Within LC-ωPBE, a regular Si-O bond near the interface of HfO2/nitrided SiO2 on Si(001) (1.4 Å into the amorphous SiO2 from interface 2, the first interface of SiO2 with HfO2, total charge 0, reaction: among the atoms of Si-O + a free H atom, a step that breaks Hf-O and Hf-O and forms Hf-O, Hf-O, Hf-O and O-H) (remark: one path at one site in one model; a more direct path may be much lower; the path may cross electronic states; may include a change elsewhere in the stack; not checked against measurements) is found to have a TS energy vs. the neutral site alone plus a free H atom of 1.32 eV.